DFT results

Ge7Si5C2 (space group R3m) by GGA-PBEsol (remark: without LO-TO splitting) -> top zone-centre optical mode 621 cm-1
Ta4Nb3 (space group I4/mmm) by PET-OMat-S (machine-learned potential) (remark: without LO-TO splitting) -> top zone-centre optical mode 188 cm-1
CuAlI₄ (space group #82) by PET-OMAD-S+D3(BJ) (machine-learned potential) (remark: without LO-TO splitting) -> top zone-centre optical mode 322 cm-1
Li₂PtSb (space group #216) by PET-OMAD-S (machine-learned potential) (remark: without LO-TO splitting) -> top zone-centre optical mode 369 cm-1
K₃RbGe₂As₄ (space group #8), +2% uniaxial strain along [100], other dimensions held by GGA-PBEsol (remark: without LO-TO splitting) -> top zone-centre optical mode 267 cm-1
ordered Zr₀.₅Ti₀.₅Te₂ (space group #10), +2.4% biaxial strain in the (100) plane, other dimensions held by r2SCAN+D3(BJ) (remark: without LO-TO splitting) -> top zone-centre optical mode 235 cm-1
ordered Mg₀.₄Cd₀.₆Te (space group #119), +2.4% uniaxial strain along [100], other dimensions held by r2SCAN meta-GGA (remark: without LO-TO splitting) -> top zone-centre optical mode 269 cm-1
La2CuO2 (space group I4/mmm) by HSE06 hybrid DFT (remark: without LO-TO splitting) -> top zone-centre optical mode 426 cm-1
Au₂Al (space group #65) by PET-MAD-S 1.6 (machine-learned potential) (remark: without LO-TO splitting) -> top zone-centre optical mode 254 cm-1
double perovskite Sr2AlTaO6 (space group Fm-3m), -2.4% uniaxial strain along [001] by BEEF-vdW (remark: without LO-TO splitting) -> top zone-centre optical mode 849 cm-1
CoPt (space group P4/nmm) by SevenNet-0 (machine-learned potential) (remark: without LO-TO splitting) -> top zone-centre optical mode 197 cm-1
CuCdAlS₃ (space group #8), +2% biaxial strain in the (001) plane, other dimensions held by MACE-MPA-0 (machine-learned potential) (remark: without LO-TO splitting) -> top zone-centre optical mode 415 cm-1
B20 chromium monogermanide by GGA-PBEsol (remark: without LO-TO splitting) -> top zone-centre optical mode 336 cm-1
BaPdZn₂Al (space group #44), at 2 GPa by GGA-PBEsol (remark: without LO-TO splitting) -> top zone-centre optical mode 286 cm-1
Mg₃Mn₂HgSe₆ (space group #156) by r2SCAN meta-GGA (remark: not the ground state; without LO-TO splitting) -> top zone-centre optical mode 318 cm-1
Rh₂AuGe (space group #123) by HSE06 hybrid DFT (remark: without LO-TO splitting) -> top zone-centre optical mode 246 cm-1